DFT results

Within r2SCAN, the (100) surface of MnRh3IrGa3 (Fd-3m) is found to have a vacuum work function of 4.22 eV.
Within r2SCAN+rVV10, CaY2Se4 (I-42d) is found to have a bulk modulus of 64 GPa.